First-principles data

compound, space group, method, result
RbGaSe₂O₇, No. 166, r2SCAN, electron band mass 0.54 m_e
AlIrCrV, No. 216, r2SCAN, unscreened plasma frequency 3.76 eV; √⟨v_F²⟩ 3.76 ×10⁵ m/s; ρλ 14.0 ×10⁻¹⁶ Ω m²; transport spin polarization -100 %